{"formula": "tetragonal Al2IrCoFe2Ti2", "sg": "P-4m2", "case": "Mössbauer hyperfine parameters of 193Ir", "xc": "r²SCAN", "iridium quadrupole splitting Δ [mm/s]": 0.25, "EFG tensor eigenvalue Vzz for Ir [×10²¹ V/m²]": 1.60, "ηQ(Ir)": 0.00}
{"formula": "cubic PdSb2 (111) on top of hexagonal Pt2B (0001)", "xc": "r²SCAN+rVV10", "remark": "the work of separation and contact potential missed their lab checks", "interface separation energy [J/m²]": 2.39}
{"formula": "monoclinic In3Hg2CeCl6", "sg": "C2/m", "xc": "r²SCAN+U", "EFG tensor eigenvalue Vzz for Hg [×10²¹ V/m²]": -44.8, "ηQ(Hg)": 0.47, "magnitude of the Hg quadrupole coupling constant [MHz]": 419, "max. NQR freq. (Hg) [MHz]": 217}
{"formula": "tetragonal Mn2CrV3", "sg": "P4/mmm", "xc": "r²SCAN", "remark": "may be wrong, to judge by measurements", "spin-wave stiffness constant D [meV Å²]": 10800, "micromagnetic exchange constant [pJ/m]": 47}
{"formula": "triclinic IrLa6Br10", "sg": "P-1", "xc": "r²SCAN+rVV10", "ΔEf [eV/atom]": -1.96}
{"formula": "cubic ordered Ga0.25Al0.75As", "sg": "P-43m", "case": "aluminum self-interstitial, in the growth that favours it most", "xc": "r²SCAN with HSE06 band edges", "remark": "further charges may be stable", "defect formation energy with EF halfway between the VBM and CBM [eV]": 2.52}
{"formula": "monoclinic IrLuSr2O6", "sg": "P2_1/c", "xc": "r²SCAN", "EFG tensor eigenvalue Vzz for Ir [×10²¹ V/m²]": -5.73, "ηQ(Ir)": 0.47, "magnitude of the Ir quadrupole coupling constant [MHz]": 113, "max. NQR freq. (Ir) [MHz]": 58.6}
{"formula": "orthorhombic IrSrBa2", "sg": "Cmcm", "xc": "r²SCAN+rVV10", "magnitude of the Sr quadrupole coupling constant [MHz]": 43.2, "max. NQR freq. (Sr) [MHz]": 7.13, "EFG tensor eigenvalue Vzz for Ir [×10²¹ V/m²]": -2.35, "ηQ(Ir)": 0.84, "magnitude of the Ir quadrupole coupling constant [MHz]": 46.3, "max. NQR freq. (Ir) [MHz]": 25.8}